Relaxed structures from a DFT study of a recoiling As atom in AlAs (F-43m); bonded to 4 Al, 144-atom cell at 0 K, 29° from pointing at a bonded neighbour, on a line that passes 1.2 Å from the Al atom 2.1 Å ahead

They can include metastable forms, forms that only their symmetry keeps from distorting, and reference structures, such as a clean host or a free molecule. Many lattices were held, and may come from another functional. Learned potentials proposed many of the starting structures, and made any amorphous part.

A supercell after a recoil (72 Al and 72 As atoms), relaxed in r2SCAN:
144
Lattice="11.3525 -8.5144 -8.5144 11.3525 -8.5144 8.5144 -11.3525 -8.5144 8.5144" pbc="T T T"
Al 11.327 -11.216 -5.799
Al 8.422 -8.578 -5.785
As 12.849 -10.209 -4.255
As 7.056 -10.058 -4.349
As 15.51 -12.487 -4.185
Al 11.379 -8.729 -3.048
Al 8.467 -11.411 -2.869
Al 5.627 -8.627 -2.921
Al 11.376 -14.245 -2.66
As 12.883 -12.691 -1.648
As 7.082 -12.91 -1.508
As 9.944 -10.055 -1.515
As 4.217 -10.037 -1.468
As 7.028 -7.233 -1.477
As 4.249 -4.4 -1.483
As 14.982 -16.055 -0.962
Al 11.37 -11.552 -0.154
Al 2.8 -14.354 -0.099
Al 5.653 -11.49 -0.073
Al 8.489 -8.665 -0.109
Al 2.892 -2.913 -0.099
Al 8.487 -14.313 -0.039
Al 13.916 -14.11 -0.01
Al 2.832 -8.599 0
Al 5.654 -5.803 -0.01
As 15.59 -12.753 1.207
As 1.395 -15.751 1.339
As 7.069 -15.754 1.345
As 18.354 -15.69 1.289
As 4.251 -12.985 1.312
As -1.457 -12.907 1.334
As 9.918 -12.886 1.345
As 1.421 -10.103 1.338
As 7.082 -10.082 1.334
As 12.791 -10.085 1.261
As 1.294 -4.26 1.269
As -1.553 -1.467 1.281
As 12.677 -15.713 1.424
As -1.354 -7.163 1.381
As 4.228 -7.188 1.462
Al -0.058 -14.362 2.745
Al 16.957 -14.228 2.669
Al 2.806 -11.611 2.72
Al -2.902 -11.502 2.724
Al 14.176 -11.467 2.73
Al 11.362 -8.657 2.693
Al 2.731 -17.234 2.81
Al 8.46 -17.163 2.798
Al 14.162 -17.138 2.763
Al 5.632 -14.405 2.798
Al 11.268 -14.312 2.814
Al 8.488 -11.495 2.753
Al 0.011 -8.766 2.795
Al 5.707 -8.64 2.779
Al -2.92 -5.772 2.768
Al 0.26 -5.728 2.802
Al 3.637 -6.234 3.698
As 7.321 -7.113 3.928
As 15.596 -15.694 4.136
As 4.193 -10.177 4.092
As 9.915 -10.046 4.142
As -1.381 -4.383 4.15
As 7.028 -18.571 4.221
As 12.763 -18.559 4.187
As 4.25 -15.876 4.246
As -1.48 -15.754 4.179
As 9.876 -15.744 4.22
As 1.379 -12.976 4.162
As -4.31 -12.9 4.16
As 7.036 -12.915 4.155
As 12.751 -12.885 4.168
As -1.479 -10.1 4.173
As -4.28 -7.216 4.185
As 1.362 -7.261 4.314
Al 5.989 -5.286 5.2
Al 8.481 -8.569 5.524
Al 14.159 -19.984 5.62
Al 8.545 -19.925 5.58
Al 11.365 -17.119 5.604
Al -2.912 -14.353 5.587
Al 2.849 -14.372 5.567
Al 8.416 -14.34 5.572
Al 14.179 -14.296 5.58
Al -0.08 -11.593 5.567
Al -5.7 -11.479 5.598
Al 5.625 -11.495 5.576
Al 11.318 -11.463 5.563
Al -2.854 -8.636 5.594
As 5.006 -7.396 5.566
Al -5.714 -5.813 5.611
Al 2.822 -8.882 5.695
Al 5.564 -17.341 5.822
As 1.484 -15.854 6.936
As 9.812 -12.861 6.938
As 12.742 -21.422 7.012
As 9.967 -18.527 7.03
As 12.779 -15.704 7.035
As -1.459 -12.984 6.999
As 4.225 -12.916 7.01
As 1.264 -10.197 7.026
As -4.267 -10.054 6.993
As 12.718 -10.068 7.032
As 7.005 -9.988 6.956
As -7.124 -7.245 7
As 7.098 -21.217 7.051
As 7.045 -15.754 7.053
As -1.468 -7.234 7.052
Al 5.5 -19.654 8.208
Al 0.077 -14.39 8.341
Al 11.311 -14.195 8.291
Al 8.442 -22.781 8.405
Al 11.323 -20.011 8.434
Al 2.951 -17.239 8.369
Al 8.484 -17.17 8.419
Al -2.831 -11.475 8.393
Al 2.798 -11.517 8.442
Al 8.424 -11.42 8.373
Al -5.697 -8.643 8.42
Al 11.295 -8.597 8.422
Al 5.639 -14.312 8.451
Al 5.56 -8.686 8.499
Al -0.027 -8.645 8.469
As -1.343 -15.769 9.728
As 7.052 -18.544 9.836
As 4.239 -15.757 9.85
As 1.388 -12.937 9.843
As 7.065 -12.872 9.839
As -4.247 -12.846 9.812
As -7.105 -10.019 9.848
As -1.46 -10.062 9.872
As 4.209 -10.143 9.925
Al -2.674 -14.239 11.068
Al 5.653 -17.15 11.287
Al 2.793 -14.345 11.275
Al -5.724 -11.492 11.262
Al 0.007 -11.46 11.259
Al 5.629 -11.525 11.322
As 4.228 -18.577 12.696
As 1.38 -15.762 12.687
As -1.405 -12.858 12.668
As 4.209 -12.932 12.721
Al 2.799 -17.175 14.111
Al -0.03 -14.306 14.086
As -1.476 -15.691 15.505
